DFT results

[DFT (PBEsol)] w-AlN with a 180° domain wall on (21-30), stepped IDB* (a kink each 2½ cells), propagating through movement of those kinks (remark: not checked against measurements): EDW = 287.6 mJ/m², domain-wall sideways-motion barrier per unit area (entire wall advancing one step) = 183.2 mJ/m², polarization difference across the domain wall = 267.3 μC/cm²
[DFT (PBEsol)] Ge(100)-(2×1), with one H on each dimer atom, band of the antisymmetric C-H stretch of CH3 bonded to N (the lower in wavenumber of 2 such; 9 modes per cell) at the reacting site after the step Ge-H* + Hf(NMe2)4 → Ge-Hf(NMe2)3* + HNMe2, 1.3 nm² cell (remark: the product may have lower forms): avg. bond length (stretching bonds) = 1.112 Å
[CCSD(T)//ωB97X-D3(BJ)] the gas-phase dissociative electron attachment e⁻ + SiH3Et → SiH3⁻ + C2H5 (remark: not checked against measurements): thermodynamic threshold (T = 0 K) = 2.19 eV
[r2SCAN+rVV10] amorphous SiO2 with 4.1 OH per nm², carrying the product of O-H* + MoOF4 → O-MoOF3* + HF, H2 adsorbed, 1.45 nm² supercell (remark: one patch of a glass that a learned potential made; the slab has a lower form): shortest adsorbate–surface H–Si distance (H of the adsorbate, Si of the surface) = 3.41 Å, Bader charge of the adsorbate = 0.00 e
[LAK on r2SCAN geometries] amorphous multicomponent oxide with In, Ga and Zn cations in a mole ratio of 3:2:1, O atom (bonded to 2 In and 2 Zn; 3.60 Å from the defect) at an O vacancy (charge +2; the missing O was bonded to 2 In, 1 Ga and 1 Zn; nearest metals Zn at 2.5 Å, In at 2.8 Å, Ga at 2.8 Å, In at 3.3 Å and In at 3.5 Å) (remark: such values missed their lab check; a learned potential made the glass; includes a lasting rearrangement of the glass): ¹⁷O quadrupole coupling C_Q (eQV_zz/h) = 1.98 MHz
[optB88-vdW//rev-vdW-DF2] CHCHCHCHCHC* → CHCCHCHCHC* + H* on Ru/Si-terminated RuSi(110) with the CsCl structure (remark: not checked against measurements): reaction energy at infinite separation of the adsorbed species = 0.09 eV
[LAK on r2SCAN geometries] amorphous multicomponent oxide with In, Ga and Zn cations in a mole ratio of 4:2:3, Zn atom (bonded to 5 O; 3.89 Å from the defect) at an O vacancy holding two H (charge 0; as two H on metals; the missing O was bonded to 3 In; nearest metals In at 2.0 Å, In at 2.2 Å, In at 2.3 Å, Ga at 3.0 Å and Zn at 3.1 Å) (remark: such values missed their lab check; a learned potential made the glass): ⁶⁷Zn NQCC (C_Q) = -14.6 MHz
[r2SCAN-D4//ωB97X-D3(BJ)] gas-phase bond fission of ZrOF yielding ZrF + O (remark: not checked against measurements; a ground state's spin is unsure): bond dissociation energy (BDE) at 0 K = 7.87 eV
[rev-vdW-DF2//r2SCAN+rVV10] hydroxylated monoclinic ZrO2(-111), with 2.3 terminal OH, 2.3 bridging OH and 2.3 H2O per nm², reaction O-H* + GaMe3 → O-GaMe2* + CH4 (first ligand exchange), 1.33 nm² surface cell (remark: r2SCAN+rVV10 missed its lab check on barriers): transition state energy with respect to the isolated reactants = -0.16 eV, reverse activation energy from the adsorbed products = 1.89 eV
[DFT (r2SCAN)] a-InGaO (In:Ga = 2:1), Ga atom (bonded to 5 O; to 6 O without the defect; 2.30 Å from the defect) at an O vacancy (charge 0; the missing O was bonded to 1 In and 2 Ga; nearest metals Ga at 2.0 Å, In at 2.1 Å, Ga at 2.3 Å, In at 2.4 Å and In at 3.2 Å) (remark: such values missed their lab check; a learned potential made the glass): NQCC C_Q for Ga-71 = -22.7 MHz, asymmetry parameter of the nuclear quadrupole interaction = 0.50
[DFT (r2SCAN)] amorphous multicomponent oxide with In, Ga and Zn cations in a mole ratio of 1:4:1, O atom (neighbours Ga at 1.93 Å (which has 5 O), Ga at 1.97 Å (4 O), Ga at 1.97 Å (5 O), Zn at 2.09 Å (4 O); 3.61 Å from the defect) at an O vacancy holding one H (charge 0; as H on metal; the missing O was bonded to 1 In, 2 Ga and 1 Zn; nearest metals Ga at 1.8 Å, Zn at 2.1 Å, In at 2.3 Å, Ga at 2.5 Å and Ga at 3.5 Å) (remark: a learned potential made the glass; it may ionize in a larger cell; this form is never the stable one in HSE06): s-orbital spin population in the atom's PAW sphere = 0.010 electrons, p contribution to the atom's net spin in its projector augmented-wave (PAW) sphere = 0.043 electrons
[r2SCAN-D4//PBE0-D3(BJ)] gas-phase reaction TaHCl4 → TaCl4 + H (remark: not checked against measurements): bond dissociation enthalpy, ΔH_298 = 246.1 kJ/mol
[DFT (r2SCAN)] a-InGaZnO4, O atom (bonded to 2 In, 1 Ga and 1 Zn; 3.04 Å from the defect) at an O vacancy holding two H (charge 0; as two H on metals; the missing O was bonded to 2 Ga and 1 Zn; nearest metals Ga at 1.7 Å, Ga at 1.9 Å, Zn at 2.0 Å, Zn at 3.8 Å and In at 3.9 Å) (remark: such values missed their lab check; a learned potential made the glass): ¹⁷O quadrupole coupling C_Q (eQV_zz/h) = 2.78 MHz, asymmetry parameter of the nuclear quadrupole interaction = 0.69
[ωB97X-D3(BJ)] transition state of the gas-phase protolysis Ir(Me-amd)(CO)2 + N2H4 → Ir(NH2NH)(CO)2 + HMe-amd, singlet path; HMe-amd: N,N'-dimethylacetamidine, Me-amd: N,N'-dimethylacetamidinate: interatomic distance R(H-N) of the incipient bond = 1.27 Å, Mayer bond order between the bond-forming H and N atoms = 0.50
[RPBE on rescaled r2SCAN geometries] TiSi [Pnma], N trapped at a vacancy of Si, N next to 5 Ti, including the vacancy's formation, N taken from NH3 with release of H2, removed Si referred to the pure element (remark: not checked against measurements): E_sol (no ZPE) = 1.89 eV, ZPE-corrected solution energy (ZPE from r2SCAN) = 1.47 eV
[hybrid DFT (HSE06)] wurtzite GaN with Be on 4.17% of the cation sites and Ti on 4.17% of the cation sites, stress-free, one quasi-random Ga44Be2Ti2N48 cell (remark: not checked against measurements): static dielectric constant perpendicular to c at fixed strain = 9.68, static relative permittivity εr along c at constant strain = 10.93